## Cu₂MgSiSe₄ (110) covered by Co₂Al₉ (101)
r2SCAN+rVV10 results
interfacial dipole: -0.26 eV

## GaP (110) covered by Ge (110)
r2SCAN+rVV10 results
interfacial dipole: -0.02 eV

## Si₂N₂O (100) covered by TiAl (101)
r2SCAN+rVV10 results
interfacial dipole: -0.55 eV

## PbS (100) covered by SrS (100)
r2SCAN+rVV10 results
interfacial dipole: -0.92 eV

## BiGaO₃ (001) covered by SiGe (110)
r2SCAN+rVV10 results
interfacial dipole: -0.02 eV

## Bi2Te2S on GeH
r2SCAN+rVV10 results
remark: unreliable, as it has next to no gap
interfacial dipole: 0.015 eV

## P63mc CdSe(10-10) on Pnma MgB4(100)
r2SCAN+rVV10 results
interfacial dipole: 1.29 eV

## Sb₂S₃ (100) covered by V₂MoO₈ (010)
r2SCAN+rVV10 results
interfacial dipole: 0.59 eV